Computed values

We ran DFT (LDA) on L12 NbRu3 (under uniaxial strain of +2% in the [001] direction) (remark: without LO-TO splitting) and found that its top optical phonon is 213 cm-1.
We ran PBEsol+SOC on Mo3 Ni2 (space group C2/m) and found that its density of states within about 0.2 eV of the Fermi level is 0.523 states/eV per atom.